{"compound": "4H-silicon carbide", "system": "Mg dopant on a Si site (Mg_Si), 4H polytype, charge -1, nearly C3v symmetry, local vibrational mode: the highest of 4, mostly of atoms other than the defect's Mg, in a phonon gap", "method": "r2SCAN", "remark": "its lab check passed, but had no case like this", "ω_harm [cm⁻¹]": 706, "vibrational wavenumber in the harmonic approximation using a cell with 96 sites and a single k point [cm⁻¹]": 704, "ω_harm (²⁶Mg substituted for ²⁴Mg at the defect Mg) [cm⁻¹]": 704, "harmonic wavenumber for ¹²C → ¹³C isotopic substitution at a site 2.08 Å from the Mg atom of the defect [cm⁻¹]": 689}
{"compound": "gallium zinc oxide (amorphous, 2 Ga per 1 Zn)", "system": "Zn atom (bonded to 3 O; to 4 O without the defect; 1.75 Å from the defect) at an O vacancy (charge 0; the missing O was bonded to 2 Ga and 1 Zn; nearest metals Ga at 1.6 Å, Zn at 1.8 Å, Ga at 2.3 Å, Ga at 2.5 Å and Zn at 3.4 Å)", "method": "r2SCAN", "remark": "not checked against measurements; a learned potential made the glass; with the core hole its sign may differ", "initial-state Zn 1s core-level binding energy shift relative to the Zn average in the defect-free film [eV]": -0.14, "initial-state Zn 1s core-level binding energy shift relative to the same atom in the defect-free structure [eV]": 0.45}
{"compound": "indium zinc oxide (amorphous, 2 In per 1 Zn)", "system": "O atom (bonded to 1 In and 3 Zn; 3.90 Å from the defect) at an O vacancy (charge +2; the missing O was bonded to 2 In and 1 Zn; nearest metals In at 2.4 Å, Zn at 2.6 Å, In at 2.8 Å, In at 3.0 Å and In at 3.1 Å)", "method": "LAK on r²SCAN geometries", "remark": "such values missed their lab check; a learned potential made the glass", "NQCC C_Q for ¹⁷O [MHz]": -3.09}
{"compound": "reactant complex of the gas-phase protolysis Ni(Me-amd)2 + N2H4 → Ni(Me-amd)(NH2NH) + HMe-amd", "system": "singlet; HMe-amd: N,N'-dimethylacetamidine, Me-amd: N,N'-dimethylacetamidinate", "method": "ωB97X-D3(BJ)", "ΔS(298 K, 1 bar) relative to separated reactants [J/(mol K)]": -175.9, "sum of Hirshfeld charges on the atoms of the first reactant [e]": -0.16}
{"compound": "pentatitanium trisilicide (Ti5Si3)", "space_group": "P63/mcm, #193", "system": "migration of the Mg interstitial", "method": "RPBE on r²SCAN geometries", "remark": "not checked against measurements", "migration barrier Em (∥ [001]) [eV]": 1.05, "upper limit on the migration energy for diffusion in all three dimensions [eV]": 3.40, "solution energy at the highest saddle point, relative to bulk Mg [eV]": 3.73}
{"compound": "Si(100)-(2×1), with one OH and one H on each dimer, and every OH on the same side of the row", "system": "surface O atom (bonded to H and Si, and to Ti of the adsorbate; donating an H bond to O; level with the adsorbate-free surface's top heavy atom) beside intact adsorbed TiBr4, coverage 0.85 per nm²", "method": "r²SCAN ΔSCF on r²SCAN+rVV10 geometries", "remark": "its lab check passed, but had no case like this; the surface is metastable, as it has a lower form", "O 1s core ionization energy (relative to the vacuum level of the surface with no adsorbate, calibrated using one experimental peak) [eV]": 537.07}
{"compound": "aqueous cleavage of the Si-N bond of Si(OPO(OH)2)(OH)2-NHSiH3 (a cluster model of nitride in phosphoric acid) by HO2⁻ (keeping its O-O bond)", "system": "3 further explicit waters, etchant at 1 mol/L, associative path", "method": "r²SCAN-D4/SMD//B3LYP-D4", "remark": "this method missed its lab check", "Gibbs free energy of the reactant complex relative to the separated reactants at 25 °C [kJ/mol]": -97.5, "Gibbs activation energy ΔG‡ of TS1 measured from the separate reactants (2 H transfers with formation of the Si-O bond, 25 °C) [kJ/mol]": -52.5, "Gibbs free energy of the intermediate (adduct) relative to the separated reactants at 25 °C [kJ/mol]": -83.3, "ΔG(isolated reactants → transition state 2) for cleavage of the Si–N bond at 25 °C [kJ/mol]": -67.5, "Gibbs free energy of the product complex relative to the separated reactants at 25 °C [kJ/mol]": -113.4}
{"compound": "clean h-La2O3(0001) surface", "system": "Mo atom (bonded to 6 F, and to O of the surface) of intact adsorbed MoF6, coverage 0.83 per nm²", "method": "r²SCAN ΔSCF on r²SCAN+rVV10 geometries", "remark": "its lab check passed, but had no case like this; partly dissociated, with a bond stretched by over 18%; its calibration, in a metal, may not carry over; at best metastable, as a reacted form is lower; a bond of the surface opens; a little less sure, as it converged slowly; functionals disagree widely; less sure for a transition metal in a compound", "Mo 3d5/2 core ionization energy (relative to the vacuum level of the surface with no adsorbate, calibrated using one experimental peak) [eV]": 238.33}
{"compound": "SiH3SiH2 adsorbed on a Ni/Si-terminated NiSi(111) slab already carrying 1.9 Me-amd per nm²", "system": "1.54 nm² cell, Me-amd: N,N'-dimethylacetamidinate", "method": "rev-vdW-DF2", "remark": "this method missed its lab check on clean surfaces; the layer rearranges into a higher form than its reference, and a lower one may exist; the search may have missed a lower arrangement of the layer", "E_f (vs. SiH4(g), H2(g)) [eV]": -0.93}
{"compound": "perovskite CaTiO3 with 6 Ba for Ca and 6 Hf for Ti in 8 formula units", "system": "one quasi-random cell, stress-free, space group P1", "method": "HSE06 on r²SCAN+rVV10 geometries", "remark": "not checked against measurements", "calculated E_gap [eV]": 4.57}
{"compound": "a rearranged form of α-cristobalite SiO2(101) with NH2, after adsorbing 3.7 HCl per nm²", "system": "1.63 nm² cell", "method": "r²SCAN+rVV10", "remark": "the surface is metastable, as it has a lower form", "average Bader charge, before surface modification, on surface N atoms that receive 2 added H [e]": -1.61, "mean Bader charge of surface N bonded to 2 added H, after modification [e]": -1.12}
{"compound": "(CH3)3CNH2 adsorbed on Ru(0001) precovered with 1.9 (MeCp) per nm²", "system": "1.59 nm² cell", "method": "RPBE//rev-vdW-DF2", "remark": "the same calculation in rev-vdW-DF2 missed its lab check on clean surfaces; the clean surface's cell may differ in width", "adsorption energy difference from the bare surface (positive if weaker) [eV]": 0.41}
{"compound": "α-Al2O3", "space_group": "R-3c", "system": "C on O's site next to Si on Al's site, charge +2, spin 1/2, about C1 symmetry, nucleus: O with 1 Si at 1.78 Å and 3 Al at 1.86 to 2.13 Å, 2.63 Å from the atom with the most spin", "method": "PBEsol on HSE06 geometries", "a_iso(¹⁷O) [MHz]": -8.60, "¹⁷O anisotropic HFCC A_aniso (A∥ = A_iso + 2A_aniso) [MHz]": -5.12, "net spin within the atom's Voronoi cell [electrons]": 0.031}
{"compound": "V_O–2H complex near the interface of a-HfO2 on a-SiO2", "system": "5.5 Å into the amorphous HfO2 from interface 1", "method": "r2SCAN", "remark": "one site in one model; a metastable level in HSE06; the passivant doesn't stay bonded at the defect; the same calculation in HSE06 missed its lab check", "(+4/+3) charge transition level above the a-HfO2 VBM [eV]": 3.20, "(+3/+2) charge transition level above the a-HfO2 VBM [eV]": 1.07}
{"compound": "single-electron reduction of the [WO2F3(H2O)]⁻ anion to the [WOF3(OH)2]²⁻ dianion in aqueous solution", "method": "r²SCAN-D4/SMD//B3LYP-D4 with no outer waters and a literature proton hydration energy", "remark": "the same calculation in ωB97M-V/SMD missed its lab check; the method's mean absolute error on like measurements is 0.26 V", "standard electrode potential vs SHE [V]": -1.36}
{"compound": "aqueous conversion of [MoO2(C6H4O2)2]²⁻ (distorted octahedral, singlet, ligand bound by 4 phenolic O) to [MoO2(C6H4O2)(C6H5O2)(OH)]²⁻ (octahedral, singlet, ligand bound by 3 phenolic O, protonated at phenolic O)", "system": "balanced by liquid water; ligand, in any protonation state: catecholate", "method": "PBE0-D3(BJ)/SMD//B3LYP-D4 with no outer waters", "remark": "not checked against measurements", "standard Gibbs energy change at 25 °C [kJ/mol]": 34.8}
{"compound": "wurtzite gallium nitride", "system": "F–Be complex (F_i–Be_Ga), in its lowest form at each charge", "method": "HSE06", "remark": "not checked against measurements", "defect relaxation volume in charge state -1 at EF = E_VBM [Å3]": 4.4, "relaxation volume of the defect with charge -1, electron chemical potential at the CBM [Å3]": -1.7, "slope of defect formation energy vs. (001) biaxial tensile strain, charge state -1, Fermi level at VBM [meV/%]": 122, "minimum ∂E_form/∂ε over orientations, uniaxial tension along [100] with lateral relaxation, charge state -1, Fermi level at Ev [meV/%]": 30, "strain coefficient of the formation energy (tension positive) for uniaxial loading along [100] with free lateral relaxation, most positive over orientations, charge -1, Fermi level at EV [meV/%]": 47}
{"compound": "tantalum nitride (TaN)", "space_group": "P-62m, #189", "system": "Cr dopant on a Ta site (Cr_Ta), the lowest of the inequivalent sites, rich limits set by the pure elements or spontaneous vacancies, ignoring other compounds", "method": "r2SCAN", "remark": "not checked against measurements; may not be converged with the cell's size", "solution energy of Cr under Ta-rich conditions, relative to bulk Cr [eV]": 1.69, "solution energy of Cr under N-rich conditions, relative to bulk Cr [eV]": -1.00}
{"compound": "adsorbate-free Rh(111) surface", "system": "ordered monolayer of the amine C4H11N (R-NH2 → RNH2*, R = butyl), 4.02 molecules per nm², 1 per cell", "method": "optB88-vdW on rev-vdW-DF2 geometries", "remark": "this kind of calculation missed its lab check; such changes were mostly too negative; noisy by about 0.05 eV", "change in work function after coating (Δφ) [eV]": -2.86}
{"compound": "unsupported 6-cation-layer ZrO2 (001) slab cleaved from the monoclinic P21/c phase", "system": "2×1 cell, bare, doped with 1 Sn for Zr per 54 Å² cell, dopants in the middle layers", "method": "r²SCAN+rVV10", "remark": "not checked against measurements", "average change in bond vectors upon doping, cation layer 1 counted inward from the surface, mean over both sides [Å]": 0.03, "average change in bond vectors upon doping, cation layer 2 counted inward from the surface, mean over both sides [Å]": 0.06, "average change in bond vectors upon doping, cation layer 3 counted inward from the surface, mean over both sides [Å]": 0.07}
{"compound": "tantalum disilicide (TaSi2)", "space_group": "P6222, #180", "system": "vacancy-mediated migration of Ir, on Si's site, paired with a vacancy of Si", "method": "r2SCAN", "q_Bader(Ir) at the transition state [e]": -1.53, "m_Ir at the TS [μB]": 0, "defect relaxation volume in the saddle-point configuration [Å3]": 5.7, "nearest iridium-silicon distance at the transition state [Å]": 2.41, "nearest iridium-tantalum distance at the transition state [Å]": 2.66}
{"compound": "gallium zinc oxide (amorphous, 1 Ga per 2 Zn)", "system": "O atom (bonded to 1 Ga and 3 Zn; to 1 Ga and 2 Zn without the defect; 3.36 Å from the defect) at an O vacancy holding one H (charge -1; as H on metal; the missing O was bonded to 1 Ga and 3 Zn; nearest metals Ga at 1.8 Å, Zn at 2.1 Å, Zn at 2.2 Å, Zn at 2.8 Å and Zn at 3.2 Å)", "method": "LAK on r²SCAN geometries", "remark": "such values missed their lab check; a learned potential made the glass; metals trap two of the electrons, and in HSE06 such forms are almost never as stable as charge +1", "NQCC C_Q for ¹⁷O [MHz]": 4.11}
{"compound": "monoclinic HfO2", "space_group": "P21/c", "system": "N on O's site next to Sn on Hf's site, charge +1, on the O site with 3 Hf at 2.04 to 2.14 Å, atom: Hf with 6 O at 2.04 to 2.26 Å and 1 N at 2.20 Å, 2.2 Å from the defect", "method": "PBEsol ΔSCF on r²SCAN geometries", "remark": "such values missed their lab check, which had only other elements; the frozen core may make Hf's shifts 10 to 20% too large", "ΔBE(Hf 4f) vs. defect-free bulk [eV]": 0.10}
{"compound": "titanium-containing Σ = 5 (001) twist boundary in face-centred cubic Ir", "system": "substituting for Ir, 1.35 solute atoms per nm²", "method": "LAK + Landauer transport", "remark": "the same calculation in r2SCAN missed its lab check on pure metals' clean boundaries; may not be converged", "solute-induced increase in specific grain boundary resistance [fΩ m²]": 0.078, "AR [fΩ m²]": 0.702, "average reflection probability R [%]": 58.3, "Landauer conductance per unit area [×10¹⁵ S/m²]": 0.8308}
{"compound": "electron-impact ionization of gaseous HfCl3(hmds) with loss of the hmds ligand as a neutral, giving HfCl3⁺ and 2 outgoing electrons", "system": "hmds: bis(trimethylsilyl)amido", "method": "PBE0-D3(BJ)//ωB97X-D3(BJ)", "remark": "not checked against measurements", "0 K thermochemical threshold energy [eV]": 12.69}
{"compound": "InGaZnO4 (R3m) with Y on 11.1% of the Zn sites (1.4×10²¹ cm⁻³)", "system": "crystal with Ga and Zn in separate layers, periodic array of neutral dopants, at the undoped r2SCAN lattice, no spin-orbit coupling", "method": "LAK on r²SCAN geometries", "remark": "not checked against measurements", "rigid-band Fermi level above the CBM of the pristine host at the same electron density [eV]": 1.309, "electronic density of states at EF from the undoped band structure, rigidly filled with the same number of conduction electrons [per eV per cm³]": 2.1e+21}
{"compound": "indium gallium oxide (amorphous, 1 In per 1 Ga)", "system": "Ga atom (neighbours O at 1.88, 1.90, 1.91 and 2.03 Å; H at 1.67 Å; nearest metal In at 2.94 Å; 1.67 Å from the defect) at an O vacancy with one H 2.1 Å away (charge -1; as H on metal; the missing O was bonded to 1 In and 2 Ga; the metals nearest to the vacant site are Ga at 1.4 Å, In at 1.7 Å, Ga at 2.5 Å, Ga at 3.4 Å and Ga at 3.4 Å)", "method": "r2SCAN", "remark": "such values missed their lab check; a learned potential made the glass; the structure isn't a minimum in HSE06; metals trap two of the electrons, and in HSE06 such forms are almost never as stable as charge +1", "NQCC C_Q for Ga-71 [MHz]": 19.0, "ηQ": 0.51}
{"compound": "planar-constrained hexagonal h-ZnO doped with Ge on 4.17% of cation sites and charge-balanced by 4.17% cation vacancies", "system": "stress-free, one quasi-random Zn44Ge2O48 cell", "method": "r²SCAN+rVV10", "volume per cation site [Å3]": 22.29, "c/a": 1.301}
{"compound": "a (001) superlattice of perovskite SrTiO3 and SrHfO3", "system": "2 and 2 cation planes in turn, stress-free, space group Pmc21, pseudocubic axes a ≤ b, single domain at 0 K and fixed strain", "method": "PBEsol", "remark": "the same calculation in r2SCAN+rVV10 missed its lab check; the cell is polar, so this may be a frozen ferroelectric's response; omits the quantum motion that keeps real SrTiO3 non-polar", "dielectric constant κ normal to the layers, averaged over the field range ±1 MV/cm": 47.1, "out-of-plane ΔP at E = 1 MV/cm [μC/cm2]": 4.09, "capacitive energy density with an electric field of 1 MV/cm across the layers [J/cm³]": 2.03}
{"compound": "Ti-substituted ZnO (P63mc, Zn-site dopant fraction 6.25%, dopant concentration 2.6×10²¹ cm⁻³)", "system": "periodic array of neutral dopants, at the undoped r2SCAN lattice, site symmetry m, no spin-orbit coupling", "method": "LAK on r²SCAN geometries", "remark": "the same calculation in HSE06 missed its lab check; another form is close in energy, and other methods may prefer it", "optical bandgap increase with EF raised rigidly in the undoped host bands to give the same electron count [eV]": 1.965, "optical mass m_opt of the unperturbed host bands filled to the same electron concentration [m_0]": 0.579, "bare plasma energy for the same number of electrons in the rigid bands of the undoped host [eV]": 2.51}
{"compound": "an N dangling bond (backed by three Ga) near the interface of Si3N4 on the polar faces of GaN", "system": "0.8 Å into the GaN from interface 2, the N face, (000-1), of GaN against Si3N4, total charge 0, reaction: N• + H2 → N-H + H", "method": "r²SCAN+rVV10", "remark": "one path at one site in one model; not checked against measurements", "reaction energy at infinite separation of reactants and products [eV]": -0.14}
{"compound": "Ru2Al3", "space_group": "I4/mmm", "method": "r2SCAN", "c [Å]": 14.287}